- C12H9BrN4O (P-1, triclinic): r2SCAN+rVV10 mean atoms-in-molecules (AIM) charge on C 0.36 e, mean atoms-in-molecules (AIM) charge on H 0.13 e, mean atoms-in-molecules (AIM) charge on O -1.23 e, mean atoms-in-molecules (AIM) charge on N -1.05 e, mean atoms-in-molecules (AIM) charge on Br -0.07 e
- Hf8C4ON3 (R-3m): r2SCAN abs(CQ) for N 0.305 MHz, highest NQR transition frequency for N 0.281 MHz
- SrZn6Si2 (P4/mmm, tetragonal): r2SCAN ħω_p 5.38 eV, RMS Fermi velocity 9.82 ×10⁵ m/s, resistivity–mean free path product (ρλ) 17.6 ×10⁻¹⁶ Ω m², smallest intraband plasma frequency 5.08 eV, highest plasma frequency ωp in any direction 5.95 eV, product of resistivity and electron mean free path along the most favourable axis 15.0 ×10⁻¹⁶ Ω m²
- Hf3ZrSb2As2 (P3m1, trigonal): r2SCAN atomic volume 21.8 Å³ per atom
- IrCuGa2 (Cmme, orthorhombic): r2SCAN energy width ΔE of the hyperbolic window 0.00 eV, average imaginary part of the interband relative permittivity (800–2500 nm) 13
- AlHTe (P1): r2SCAN+rVV10 in-plane conduction-band effective mass 0.43 m0, electron DOS effective mass 1.7 m0, effective conduction band density of states (300 K) 5.6e+19 cm^-3, E_CB2 − E_CB1 0.35 eV, effective mass of a hole (m*h) 2.7 m0, hole eff. mass (in-plane) 3.0 m0
- C6H2ClN3O6 (P21/c): r2SCAN+rVV10 2p-projected electron count per C site in the occupied bands 2.6, centroid of the occupied C 2p PDOS (E_VBM = 0) -4.69 eV, 1s-projected electron count per H site in the occupied bands 0.7, centroid of the occupied H 1s PDOS (E_VBM = 0) -5.69 eV, 2p-projected electron count per O site in the occupied bands 4.3, centroid of the occupied O 2p PDOS (E_VBM = 0) -2.80 eV
- Zr6IrSn2 (P-62m), 193Ir Mössbauer spectrum: r2SCAN Ir isomer shift relative to Ir metal 2.72 mm/s
- Sc8Sb3PTe4 (R-3m, rhombohedral): r2SCAN EFG tensor eigenvalue Vzz for Sb -0.44 ×10²¹ V/m², EFG asymmetry parameter η at the Sb site 0.26, abs(CQ) for Sb 5.78 MHz, highest NQR transition frequency for Sb 1.71 MHz, EFG tensor eigenvalue Vzz for P 0.31 ×10²¹ V/m², EFG asymmetry parameter η at the P site 0.00
- ErNiAl2 (Cmcm, orthorhombic): r2SCAN shear modulus G 66.1 GPa, tensile modulus 163 GPa, Poisson's ratio (μ) 0.23, mass per unit volume 6.75 g/cc, bulk modulus under hydrostatic loading 101 GPa, universal anisotropy factor AU 0.53
- Ca3Te2Se (P-3m1): r2SCAN+rVV10 mean atoms-in-molecules (AIM) charge on Ca 1.48 e, mean atoms-in-molecules (AIM) charge on Te -1.46 e, mean atoms-in-molecules (AIM) charge on Se -1.52 e
- C4H14MnN8O6 (P-1): r2SCAN+rVV10 c-axis hole effective mass 1.7 m0
- SrCaMg2Si2 (P-3m1, trigonal): r2SCAN real part of the dielectric constant at a wavelength of 633 nm 15, absorptive part ε2 of the complex permittivity for 633 nm light 26
- Mn2Ru4GaGe (R-3m): r2SCAN (ρλ)_max (worst transport axis) 29.1 ×10⁻¹⁶ Ω m²
- MnRh3 (Pmmn, orthorhombic): r2SCAN g(EF) 1.25 per eV per atom
- YHf4S8 (R-3m, rhombohedral): r2SCAN K0 65 GPa
- Ba2AgWO6 (C2/m, monoclinic): r2SCAN E(VB) − E(VB−1) in the spin channel of the valence-band maximum 0.13 eV
- Y3Ag2Al3 (Cmcm): r2SCAN stiffness matrix element C11 135 GPa, stiffness matrix element C12 55.5 GPa, stiffness matrix element C13 48.8 GPa, stiffness matrix element C22 122 GPa, stiffness matrix element C23 51.4 GPa, stiffness matrix element C33 122 GPa
- Zr2Co2Al (P4/mbm): r2SCAN optical reflectivity R at 450 nm 56 %, optical reflectivity R at 550 nm 56 %, optical reflectivity R at 633 nm 57 %, optical reflectivity R at 650 nm 57 %
- ScZrAl (P4/nmm, tetragonal): r2SCAN (remark: metallic, and in good metals electrons carry most of the heat) Wiedemann–Franz electronic thermal conductivity at 300 K 17 W/m-K, bulk/shear modulus ratio 1.77, longitudinal wave velocity 5.90 km s⁻¹, transverse elastic wave velocity vt 3.35 km s⁻¹, average speed of sound 3.73 km s⁻¹, Debye temperature 402 K, minimum lattice thermal conductivity 0.92 W/m-K
- Fr2KScF6 (Fm-3m, cubic): HSE06 calculated band gap 8.62 eV
- RbSrNpCl6 (P-31c, trigonal): r2SCAN+rVV10 atomic volume 34.7 Å³ per atom
- C2H7NO3S (P21/c, monoclinic): HSE06 calculated band gap 7.83 eV
- Ba2CuTaO6 (Fm-3m, cubic): r2SCAN EFG tensor eigenvalue Vzz for Ba 0.00 ×10²¹ V/m², EFG tensor eigenvalue Vzz for Cu 0.038 ×10²¹ V/m², EFG asymmetry parameter η at the Cu site 0.00, abs(CQ) for Cu 0.202 MHz, highest NQR transition frequency for Cu 0.101 MHz, EFG tensor eigenvalue Vzz for Ta -0.052 ×10²¹ V/m²
- RbPrCr2O8 (P-3m1): r2SCAN EFG tensor eigenvalue Vzz for Rb -2.96 ×10²¹ V/m², EFG asymmetry parameter η at the Rb site 0.00, abs(CQ) for Rb 9.56 MHz, highest NQR transition frequency for Rb 4.78 MHz, EFG tensor eigenvalue Vzz for Cr -0.76 ×10²¹ V/m², EFG asymmetry parameter η at the Cr site 0.00
- Fe3(P2O7)2 (P21/c, monoclinic): r2SCAN+U distance between the nearest phosphorus and oxygen atoms 1.49 Å, distance between the nearest iron and oxygen atoms 1.93 Å
- BaIr4Sn6 (I-42m, tetragonal): r2SCAN distance between the nearest iridium and tin atoms 2.61 Å, distance between the nearest barium and iridium atoms 3.36 Å
- Nb5VRu6 (Immm, orthorhombic): r2SCAN atomic volume 15.3 Å³ per atom
- CuSbAs2 (I-42d): HSE06 calculated E_gap with SO coupling 0.00 eV
- Ca2RhIr3 (R-3m, rhombohedral): r2SCAN ħω_p 3.89 eV, RMS Fermi velocity 3.87 ×10⁵ m/s, resistivity–mean free path product (ρλ) 14.5 ×10⁻¹⁶ Ω m², smallest intraband plasma frequency 3.39 eV, highest plasma frequency ωp in any direction 4.12 eV, product of resistivity and electron mean free path along the most favourable axis 13.1 ×10⁻¹⁶ Ω m²
- CaY2Sc (R3m): r2SCAN (ρλ)_max (worst transport axis) 39.5 ×10⁻¹⁶ Ω m², transport spin polarization Pt -25 %
- AgZn2Al2 (R-3m, rhombohedral): r2SCAN EFG tensor eigenvalue Vzz for Ag 3.22 ×10²¹ V/m², EFG asymmetry parameter η at the Ag site 0.00, EFG tensor eigenvalue Vzz for Zn -2.51 ×10²¹ V/m², EFG asymmetry parameter η at the Zn site 0.00, abs(CQ) for Zn 7.42 MHz, highest NQR transition frequency for Zn 2.23 MHz